compound, symmetry, system, functional, result, experimental value
Ca2Mn2N3H, No. 63, -, HSE06, computed bandgap 1.63 eV, -
Mg3ScN3, P63/mcm, -, r2SCAN, ρ 2.89 g/cm3; energy above the convex hull of competing phases 296 meV per atom; cohesion energy 4.35 eV per atom, -
IrCuSi2, No. 187, -, r2SCAN, computed bandgap 0.00 eV, -
inverse spinel cobalt ferrite, No. 74, -, r²SCAN+U, shear modulus 72 GPa; modulus of elasticity in tension 192 GPa, -
Cu2SiS3, No. 44, -, HSE06, computed bandgap 1.15 eV, Cu2SiS3 (phase not stated): band gap = 2.56 eV
SrHgSn(20-23), No. 186, -, r2SCAN, γ_surf 0.73 J/m^2, -
LaAg2InO4, No. 2, spin-unpolarized, r2SCAN, heat of formation -1.75 eV per atom, -
NiCoMoS4, No. 5, -, r²SCAN+rVV10, max. atomic moment 2.02 μ_B; Js 0.07 T; absolute DOS spin polarization at EF 29 %; ferromagnetic stabilization energy relative to the lowest competing magnetic order 5 meV per magnetic atom, -
Hf2TiN4, No. 62, -, r²SCAN+rVV10, V/N 12.2 Å³ per atom, -
orthorhombic beryllium silicon nitride(110), -, -, r2SCAN, ionization energy 5.49 eV, -
Sc3PbB, No. 221, -, r2SCAN, B0 84 GPa, -
Nb6Sn5, No. 194, -, r2SCAN, heat of formation -0.14 eV per atom, -
In5C10F8, No. 2, spin-unpolarized, r²SCAN+rVV10, heat of formation -1.29 eV per atom, -
MnTc3O8(310), No. 12, -, r2SCAN, γ_surf 1.62 J/m^2, -
HfTi7MnB18, No. 183, -, r²SCAN+DMFT at 600 K with a fixed double counting, share of the density of states projected onto magnetic ions at the poorer gap edge in dynamical mean-field theory (0 if there is no gap or a wide band sets it) 0.00 %, -
NiScAlS4, No. 74, -, r²SCAN+rVV10, net magnetic moment μ 0.00 Bohr magnetons per atom, -